DFT results

Within SevenNet-l3i5 (machine-learned potential), ZrHfN2 (P4/mmm) (+3% biaxial strain in (001), no Poisson relaxation) is found to have a strain energy Es of 37.94 meV/atom and an average of the two in-plane principal stresses (tension taken as positive) of 15.52 GPa.